Simulation summary

Formula; Space group; Theory; Result
Cu4Ga3Ge; R3; r2SCAN; "logarithmic mean energy of the phonons that couple in r2SCAN 9.2 meV; London penetration depth without defects in r2SCAN 45 nm; coherence length without defects in r2SCAN 215 nm; spread of the superconducting gap over the Fermi surface in r2SCAN 34 %; product of λ and the phonons' mean square energy in r2SCAN 108 meV²"
LiPd2Be15; P-6m2; r2SCAN; "logarithmic mean energy of the phonons that couple in r2SCAN 45.2 meV; product of λ and the phonons' mean square energy in r2SCAN 885 meV²"